DFT results

Compound, Symmetry, Case, Theory, Remark, Result
"amorphous mixed oxide of indium, gallium and zinc in the atomic proportions 1:1:4", -, "O atom (bonded to 1 Ga and 3 Zn; 3.04 Å from the defect) at an O vacancy (charge 0; the missing O was bonded to 1 Ga and 3 Zn; nearest metals Zn at 1.5 Å, Ga at 1.6 Å, Zn at 2.2 Å, Zn at 2.6 Å and Zn at 2.8 Å)", r2SCAN, not checked against measurements; a learned potential made the glass; includes a lasting rearrangement of the glass; with the core hole its sign may differ, "initial-state O 1s core-level binding energy shift relative to the O average in the defect-free film -0.16 eV; O 1s binding energy shift in the initial-state approximation, relative to the same atom without the defect -0.04 eV"
the second transition state in the aqueous cleavage of the Si-N bond of Si(NH2)F2-NH2 (a cluster model of silicon nitride) by HF2⁻, -, "3 further explicit waters, etchant at 1 mol/L, associative path; at this point: 2 H transfers", ωB97M-V/SMD//B3LYP-D4, -, WBI of the Si–N bond to the leaving group 0.64; charge of the central Si in Knizia's intrinsic atomic orbital scheme 1.93 e; IAO atomic charge on the departing N atom -0.94 e
the gas-phase reaction ZnCl(OH) → Zn(OH) + Cl, -, -, a collision-limit estimate on PBE0-D3(BJ), not checked against measurements, log₁₀ of the upper-bound high-pressure-limit rate coefficient in s⁻¹ at 200 °C -30.9; log₁₀ of the upper-bound high-pressure-limit rate coefficient in s⁻¹ at 300 °C -22.6; log₁₀ of the upper-bound high-pressure-limit rate coefficient in s⁻¹ at 400 °C -16.8
Si2ON2, Cmc21, "platinum interstitial defect (Pt(i)), Δμi = 0 for all elements, relative to the elemental phases", r²SCAN with HSE06 band edges, a lower state may be missing; not checked against measurements, "formation energy for EF in the middle of the band gap 4.49 eV; energetically most favorable charge state, Fermi level halfway between VBM and CBM 0.00 e"
a single Fe adatom on Fe(100), -, -, RPBE, the same calculation in r2SCAN+rVV10 missed its lab check on barriers; the search for paths was incomplete; a saddle lies slightly off the traced path, Ea for exchange with a surface atom 1.250 eV
am-InGaZnO4, -, "O vacancy (charge +1; the missing O was bonded to 1 In, 1 Ga and 2 Zn; nearest metals Ga at 1.9 Å, Zn at 2.0 Å, In at 2.5 Å, Zn at 2.6 Å and Zn at 3.3 Å)", r2SCAN, not checked against measurements; a learned potential made the glass; it may ionize in a larger cell; this form is never the stable one in HSE06, "standard deviation σ of the entire In, Ga and H hyperfine pattern in ESR 58.4 mT; root-mean-square width of the entire electron spin resonance spectrum arising from indium, gallium and hydrogen hyperfine interactions (neglecting the nucleus that broadens it most) 38.0 mT; fractional spin participation ratio in a supercell of approximately 170 atoms 0.073"
aqueous cleavage of the Si-O bond of Si(CH3)3-OSiH3 (a cluster model of a low-k organosilicate) by NH2OH (by its O), -, "3 additional explicit water molecules, 1 M etchant, associative mechanism", r²SCAN-D4/SMD//B3LYP-D4, this method missed its lab check, "relative Gibbs energy of the pre-reactive complex (25 °C, separated reactants as zero) 27.5 kJ mol⁻¹; first transition-state free energy referenced to the reactants at infinite separation (silicon–oxygen bond formation, 25 °C) 94.6 kJ mol⁻¹; Gibbs free energy of the intermediate (adduct) relative to the separated reactants at 25 °C 85.3 kJ mol⁻¹; Gibbs energy of the Si–O cleavage transition state (TS2) at 25 °C measured from the reactants at infinite separation 107.9 kJ mol⁻¹; ΔG(separated reactants → product complex) at 25 °C 43.4 kJ mol⁻¹"
(2×1) phase of H-covered Si(001), -, "reaction H* + H* → H2(g) (recombinative desorption) at neighbouring atoms of two dimers in one row (Si-H and Sn-H), 2.36 nm² slab cell", transition-state theory on RPBE//r²SCAN+rVV10, r2SCAN+rVV10 missed its lab check on barriers, "log₁₀ of the first-order rate constant for barrier crossing at 400 °C, in s⁻¹ 3.3; log₁₀ of the first-order rate constant for barrier crossing at 600 °C, in s⁻¹ 5.7; log₁₀ of the first-order rate constant for barrier crossing at 800 °C, in s⁻¹ 7.2; log₁₀ of the first-order rate constant for barrier crossing at 1000 °C, in s⁻¹ 8.3"
monoclinic HfO2, -, "lithium interstitial defect (Li(i)), charge 0, spin 1/2, about C1 symmetry, nucleus: O with 4 Hf at 2.12 to 2.28 Å, 2.13 Å from the atom with the most spin", HSE06, this charge is never the stable one, smallest-magnitude principal value of the ¹⁷O hyperfine tensor 4.05 MHz; ¹⁷O principal hyperfine coupling constant (middle by magnitude) 5.90 MHz; oxygen-17 hyperfine interaction tensor eigenvalue farthest from zero -16.3 MHz; core-polarisation term of the isotropic ¹⁷O HFCC 3.85 MHz
excess Cu atom in non-crystalline Ta4N5, -, "initially placed in the largest voids and relaxed, averaged over sites", r2SCAN, a learned potential made the glass, "net atomic charge of Cu at its resting site from Bader analysis 0.26 e; Bader volume of Cu at rest 12.7 Å^3; μ(Cu) at the equilibrium site 0.0 Bohr magnetons; d_min(Cu–X) at rest, X = any neighbouring atom 1.97 Å"
amorphous indium-zinc oxide (2:1 In:Zn), -, "In atom (bonded to 5 O at 2.06 to 2.28 Å), melt-quench model no. 1, without defects", LAK on r²SCAN geometries, "such values missed their lab check, which had only other elements; a learned potential made the glass", ¹¹⁵In C_Q -258 MHz
gas-phase ion-pair formation e⁻ + RuCp(allyl)(CO) → RuCp(CO)⁺ + allyl⁻ + e⁻, -, -, r²SCAN-D4//ωB97X-D3(BJ), not checked against measurements, thermochemical onset at 0 K 9.70 eV
reaction of adsorbed cyclo[CH(O)CH2CH2CHCHCH] with adsorbed O to adsorbed cyclo[CCH(O)CH2CH2CHCH] and OH on Ru(10-11), -, -, RPBE//rev-vdW-DF2, -, activation energy relative to the separately adsorbed reactants 1.32 eV
the reaction Al(CH3)3* → Al(CH3)2* + CH3* on Al-terminated RuAl(100) precovered with 1.9 tmm per nm², -, "1.07 nm² cell, tmm: trimethylenemethane", harmonic transition-state theory on RPBE//rev-vdW-DF2, "may be too fast, as any rise to the separated fragments isn't counted", "log10 k_fwd (s⁻¹) at 200 °C 1.0; log10 k_fwd (s⁻¹) at 300 °C 3.0; log10 k_fwd (s⁻¹) at 400 °C 4.5; log10(reaction probability per collision from the gas) at 300 °C, site blocking by the layer ignored -15.3"
Al3Sc, Pm-3m, zirconium incorporated on the scandium sublattice (Zr(Sc)), RPBE + defect scattering theory, not checked against measurements, specific residual resistivity (dilute limit) 1.67 μΩ cm per at.%
NiCp2 adsorbed on bare TiN(100), -, "coverage 0.86 × 10¹⁴ cm⁻², molecular state", r²SCAN+rVV10, "at best metastable, as a reacted form is lower in r2SCAN+rVV10", "adsorbate charge state from Bader charge analysis (net charge, electron gain negative) -0.15 e; work function change upon adsorption 0.07 eV; size of the Hirshfeld-partitioned spin moment on the adsorbed species 1.66 Bohr magnetons"
wurtzite-type AlN with boron substituted on 8.33% of the cation sites, -, "zero stress, one Al44B4N48 special quasirandom structure (SQS)", r2SCAN, -, "κ⊥ (static, perpendicular to c, fixed strain) 8.18; clamped static relative permittivity along the c axis 9.65"
amorphous SiO2 surface with an OH density of 4.1 nm⁻², -, "reaction O-H* + MoCl5 → O-MoCl4* + HCl at a full inhibitor layer of 1,3-diisopropylimidazol-2-ylidene (bound by IiPr + H* → C9H17N2*; 0.7 per nm²), supercell area 1.45 nm², p_gas = 10 Pa", transition-state theory on rev-vdW-DF2//r²SCAN+rVV10, not checked against measurements; one patch of a glass that a learned potential made; the slab has a lower form; with estimated vibrations, kB T² d ln k_des/dT for the gaseous product at 400 °C 0.44 eV; log10 of the desorption rate constant of the gaseous product in s⁻¹ at 400 °C 11.0
gaseous SnCl4(PMe3), -, name: tetrachloro(trimethylphosphine)tin, binary-encounter-Bethe (BEB) theory on Hartree-Fock orbitals with an ωB97M-V threshold, not checked against measurements, electron-impact total ionization cross section (TICS) at 70 eV 26.8 Å²; electron-impact total ionization cross section (TICS) at 100 eV 25.8 Å²; electron-impact total ionization cross section (TICS) at 200 eV 19.9 Å²; electron-impact total ionization cross section (TICS) at 500 eV 11.4 Å²; electron-impact total ionization cross section (TICS) at 1000 eV 6.85 Å²
reaction Ru(tmm)(CO)3* → Ru(tmm)(CO)2* + CO* on Ru/Si-terminated CsCl-type RuSi(110), -, tmm: trimethylenemethane, harmonic transition-state theory on r²SCAN+rVV10//rev-vdW-DF2, the same calculation in rev-vdW-DF2 missed its lab check on barriers; the saddle is mainly another motion than the bond's breaking, "log10 k_fwd (s⁻¹) at 200 °C 3.3; log10 k_fwd (s⁻¹) at 300 °C 4.7; log10 k_fwd (s⁻¹) at 400 °C 5.7; 300 °C reverse rate constant per site at unit coverages, log10(k/s⁻¹) -15.6; log10 of the reactive sticking coefficient at 300 °C -6.8"
MoSi2, I4/mmm, "copper diffusing by the vacancy mechanism, Mo-site substitutional–vacancy pair, vacancy also on the Mo site", RPBE on r²SCAN geometries, not checked against measurements; may not be converged with the cell's size, solute–vacancy binding enthalpy at 0 K (positive when the pair is bound) 0.25 eV
sapphire (Al2O3), -, "nitrogen-carbon pair (N(O)–C(Al)), C1-symmetric defect with net charge 0", RPBE at r²SCAN's lattice, -, C–N bond length at the defect 1.298 Å
Rh5 cluster on Ir(111), -, prior to any reaction with the substrate, RPBE, the same calculation in r2SCAN+rVV10 missed its lab check; its magnetic state differs between methods, energy of the heaped or upright form less the flat-lying form 0.79 eV
wurtzite AlN with Sr on 8.33% of the cation sites and Zr on 8.33% of the cation sites, -, "stress-free, one quasi-random Al40Sr4Zr4N48 cell", r²SCAN+rVV10, -, effective coordination number of aluminum 3.9; mean bond length of aluminum atoms 1.906 Å; effective coordination number of strontium 4.1; mean bond length of strontium atoms 2.375 Å; effective coordination number of zirconium 4.1; mean bond length of zirconium atoms 2.076 Å
"PH3 adsorbed on Si(111), with one Cl on each top Si atom", -, "coverage 0.87 per nm², intact", RPBE-D3//r²SCAN+rVV10, not checked against measurements, "electronic adsorption energy ΔE_ads, exothermic negative -0.14 eV"
"absorbed moisture (a single H2O, molecular or as two -OH groups) in amorphous indium-gallium-zinc oxide with a metal atom ratio of 2:1:2", -, "at a site beside a void where it rests at charge 0 as a whole molecule, with O bonded to Zn at 2.07 Å, Fermi level at the conduction band minimum, against water vapour", HSE06 (relaxed in HSE06), "a learned potential made the glass; not checked against measurements, and a related check on crystals missed; without dispersion; one site in one model; the glass itself moved as HSE06 relaxed it", formation energy of the defect in the 0 charge state -0.26 eV
gaseous TaMe, -, name: methyltantalum, ωB97M-V without VV10//ωB97X-D3(BJ), -, μ 0.37 D
zinc-blende SiGe, F-43m, "vacancy of Ge next to a vacancy of Si, an ordered alloy, charge -3, spin 1/2, about C1 symmetry, nucleus: Ge with 3 Si at 2.43 to 2.45 Å, 3.3 Å from the atom with the most spin", HSE06, "sensitive to the k-mesh; rough, as it's sensitive to the k-mesh; the isotropic part lacks core polarization", isotropic component of the germanium-73 hyperfine tensor -44.1 MHz; b(⁷³Ge) (hyperfine tensor with A∥ = a + 2b) -1.33 MHz
B substituting for one Ni atom at a depth of 4.2 Å in Al/Ni-terminated NiAl(110), -, -, rev-vdW-DF2, this method missed its lab check on pure metals, "substitution energy of B for Ni (B referenced to gas-phase BH3 minus 3/2 H2, Ni to ferromagnetic bulk Ni) 1.70 eV"
gas-phase dissociative ionization e⁻ + TiCl4(PMe3) → TiCl4 + PMe3⁺ + 2 e⁻, -, -, PBE0-D3(BJ)//ωB97X-D3(BJ), not checked against measurements, thermochemical onset at 0 K 8.53 eV
"As–Tc pair (neutral atoms, isolated)", -, "lowest-energy electronic solution found, interaction potential in units of the bare nucleus–nucleus Coulomb energy", scalar-relativistic r²SCAN, not checked against measurements, screening function at r = 0.3 Å 0.131; screening function at r = 0.35 Å 0.102; screening function at r = 0.4 Å 0.0811; screening function at r = 0.45 Å 0.0660; screening function at r = 0.5 Å 0.0532; screening function at r = 0.6 Å 0.0336
"Te–Cs pair (neutral atoms, isolated)", -, "lowest-energy state found, with respect to the isolated atoms", scalar-relativistic MP2, not checked against measurements, interaction energy at a separation of 1.4 Å 78.44 eV; interaction energy at a separation of 1.5 Å 55.41 eV; interaction energy at a separation of 1.6 Å 39.04 eV; interaction energy at a separation of 1.8 Å 19.34 eV; interaction energy at a separation of 2 Å 9.242 eV; interaction energy at a separation of 2.2 Å 3.707 eV